At the vdW-DF2 level, Cd2AgZn [P4mm] (on the lattice of Au2AgZn) shows a near-Fermi-level density of states (DOS, window half-width ≈ 0.2 eV) of 0.330 states/eV per atom.

At the optB86b-vdW level, SrNiCu2 [R-3m] shows a near-Fermi-level density of states (DOS, window half-width ≈ 0.2 eV) of 0.500 states/eV per atom and a Fermi-surface average of v_F of 4.846 10⁵ m/s.

At the SCAN level, YTi2Ga4 [I4/mmm] (remark: doubtful: the average over energy may be far from the value at the Fermi level itself, and can even change the other way) shows a near-Fermi-level density of states (DOS, window half-width ≈ 0.2 eV) of 0.749 states/eV per atom.

According to AM05, Al4NAs3 [Amm2] (+2% biaxial strain in the (010) plane) (remark: doubtful: the average over energy may be far from the value at the Fermi level itself, and can even change the other way) has a near-Fermi-level density of states (DOS, window half-width ≈ 0.2 eV) of 0.118 states/eV per atom.

According to PBEsol, AlGe [Cm] has a near-Fermi-level density of states (DOS, window half-width ≈ 0.2 eV) of 0.225 states/eV per atom and a Fermi-surface average of v_F of 9.809 10⁵ m/s.

At the r²SCAN+rVV10 level, beta1-trinickel silicide shows a near-Fermi-level density of states (DOS, window half-width ≈ 0.2 eV) of 0.542 states/eV per atom, a Fermi-surface average of v_F of 1.584 10⁵ m/s, a polarization-averaged intraband plasma energy of 1.987 eV and a ρ_0λ averaged over transport directions of 22.56 10⁻¹⁶ Ω m².

According to PBEsol, NbTa2Mo [Fm-3m] (on the lattice of NbW2Mo) has a near-Fermi-level density of states (DOS, window half-width ≈ 0.2 eV) of 0.987 states/eV per atom, a Fermi-surface average of v_F of 6.444 10⁵ m/s, a polarization-averaged intraband plasma energy of 9.067 eV and a ρ_0λ averaged over transport directions of 4.674 10⁻¹⁶ Ω m².

According to r2SCAN, Y3RhZn2 [P4/mmm] has a near-Fermi-level density of states (DOS, window half-width ≈ 0.2 eV) of 0.628 states/eV per atom, a polarization-averaged intraband plasma energy of 4.505 eV, a bare in-plane plasma frequency ω_p,ab of 4.964 eV, a Drude plasma energy ħω_p along the c axis of 3.406 eV, a ρ_0λ averaged over transport directions of 12.93 10⁻¹⁶ Ω m² and a basal-plane ρλ of 10.93 10⁻¹⁶ Ω m².

At the HSE06 level, ScAu2Zn [Fm-3m] shows a near-Fermi-level density of states (DOS, window half-width ≈ 0.2 eV) of 0.408 states/eV per atom and a Fermi-surface average of v_F of 8.701 10⁵ m/s.

At the LAK level, MoAlC [P4/nmm] shows a near-Fermi-level density of states (DOS, window half-width ≈ 0.2 eV) of 0.454 states/eV per atom.

At the r²SCAN+rVV10 level, Y3NiZn2Al3 [P-62m] shows a near-Fermi-level density of states (DOS, window half-width ≈ 0.2 eV) of 0.601 states/eV per atom.

At the PBEsol level, MgHg2O3 [Immm] shows a near-Fermi-level density of states (DOS, window half-width ≈ 0.2 eV) of 0.191 states/eV per atom, a Voigt–Reuss–Hill shear modulus of 14.18 GPa, a polycrystalline Young's modulus (Hill) of 40.74 GPa, an isotropic Poisson ratio (VRH) of 0.436, an aggregate compressional wave velocity V_P of 3.511 km s⁻¹ and an isotropic aggregate V_S of 1.179 km s⁻¹.

At the optB88-vdW level, V6MoW3 [Amm2] shows a near-Fermi-level density of states (DOS, window half-width ≈ 0.2 eV) of 1.008 states/eV per atom.

At the HSE06 level, VPbO2 [R-3m] (-1% uniaxial strain along [11-20]) (remark: doubtful: the cells may be in different spin or electronic states, so their differences needn't come from the stated change) shows a near-Fermi-level density of states (DOS, window half-width ≈ 0.2 eV) of 0.100 states/eV per atom, a spin polarization near E_F of 20.26 %, a strain energy of -8.716 meV atom⁻¹ and an axial stress under uniaxial loading (tensile positive) of 3.208 GPa.

According to r²SCAN+SOC, V3TaRu2 [P4/mmm] has a near-Fermi-level density of states (DOS, window half-width ≈ 0.2 eV) of 1.099 states/eV per atom.

At the r2SCAN level, Y4Au3Li [P4/mmm] (-2.4% biaxial strain in the (001) plane) shows a near-Fermi-level density of states (DOS, window half-width ≈ 0.2 eV) of 0.578 states/eV per atom, a strain energy of 10.57 meV atom⁻¹ and an average in-plane stress (tensile positive) of -3.013 GPa.

According to r2SCAN, Au2Cu2SnSb [I4mm] (+2% biaxial strain in the (001) plane, other dimensions held) has a near-Fermi-level density of states (DOS, window half-width ≈ 0.2 eV) of 0.290 states/eV per atom and an average in-plane stress (tensile positive) of 3.493 GPa.

At the HSE06 level, CoCu2 [P-62m] (on the lattice of CoAl2) shows a near-Fermi-level density of states (DOS, window half-width ≈ 0.2 eV) of 0.355 states/eV per atom, a spin polarization near E_F of -26.94 % and a largest atomic spin magnetic moment of 2.000 μB.

According to HSE06, La6LuScO2 [Fm-3m] (-0.5% biaxial strain in the (001) plane) has a near-Fermi-level density of states (DOS, window half-width ≈ 0.2 eV) of 0.671 states/eV per atom, a strain energy of 0.404 meV atom⁻¹ and an average in-plane stress (tensile positive) of -0.488 GPa.

According to AM05, VSi2 [Fddd] has a near-Fermi-level density of states (DOS, window half-width ≈ 0.2 eV) of 0.486 states/eV per atom.

At the LDA level, FeCu2Ga4 [I4/mmm] shows a near-Fermi-level density of states (DOS, window half-width ≈ 0.2 eV) of 0.463 states/eV per atom.

According to optB88-vdW, CaZrIr2 [P4/mmm] (remark: doubtful) has a near-Fermi-level density of states (DOS, window half-width ≈ 0.2 eV) of 0.414 states/eV per atom and a Fermi-surface average of v_F of 4.781 10⁵ m/s.

At the r²SCAN+rVV10 level, MgMnNi4Au2N2 [I4/mmm] (-3% biaxial strain in the (100) plane) (remark: not the ground state) shows a near-Fermi-level density of states (DOS, window half-width ≈ 0.2 eV) of 0.394 states/eV per atom, a spin polarization near E_F of 1.28 %, a largest atomic spin magnetic moment of 3.096 μB, a strain energy of 20.48 meV atom⁻¹ and an average in-plane stress (tensile positive) of -10.01 GPa.

According to HSE12s, Ti2S3Te [P3m1] has a near-Fermi-level density of states (DOS, window half-width ≈ 0.2 eV) of 0.271 states/eV per atom.

At the r²SCAN+rVV10 level, Ti2W3 [R-3m] (+1% biaxial strain in the (0001) plane) shows a near-Fermi-level density of states (DOS, window half-width ≈ 0.2 eV) of 1.102 states/eV per atom.

According to r²SCAN+SOC, ZrTi3Sb2P2 [P3m1] has a near-Fermi-level density of states (DOS, window half-width ≈ 0.2 eV) of 0.326 states/eV per atom.

According to PBEsol, ZrNbAs2 [P-6m2] has a near-Fermi-level density of states (DOS, window half-width ≈ 0.2 eV) of 0.535 states/eV per atom, a Voigt–Reuss–Hill shear modulus of 68.07 GPa, a polycrystalline Young's modulus (Hill) of 176.4 GPa, a c11 of 193.9 GPa, a c12 of 101.7 GPa and a c13 of 124.5 GPa.

According to HSE06, beta-tungsten monoboride (+2.4% uniaxial strain along [010]) has a near-Fermi-level density of states (DOS, window half-width ≈ 0.2 eV) of 0.342 states/eV per atom, a Fermi-surface average of v_F of 7.721 10⁵ m/s, a strain energy of 6.484 meV atom⁻¹ and an axial stress under uniaxial loading (tensile positive) of 8.141 GPa.

At the LAK level, CuAuIn4 [P4/mmm] shows a near-Fermi-level density of states (DOS, window half-width ≈ 0.2 eV) of 0.309 states/eV per atom.

According to AM05, Ti4AuAg [P4/mmm] has a near-Fermi-level density of states (DOS, window half-width ≈ 0.2 eV) of 0.614 states/eV per atom.

According to LDA, Ba4MgSn [P4/mmm] has a near-Fermi-level density of states (DOS, window half-width ≈ 0.2 eV) of 0.830 states/eV per atom.

At the HSE06 level, Ba2SrZn [P4mm] shows a near-Fermi-level density of states (DOS, window half-width ≈ 0.2 eV) of 1.042 states/eV per atom, a Fermi-surface average of v_F of 2.883 10⁵ m/s, a Voigt–Reuss–Hill shear modulus of 8.84 GPa, a polycrystalline Young's modulus (Hill) of 21.62 GPa, a c11 of 32.77 GPa and a c12 of 0.99 GPa.